rev-vdW-DF2 predicts that the hydrogen adatom on the (111) face of rhodium with a pre-existing adlayer of 2.5 2,4-pentanedionate ligands per nm² (1.57 nm² cell, acac: acetylacetonate) has a shortest interfacial H–Rh bond, adsorbate H to surface Rh of 1.82 angstrom.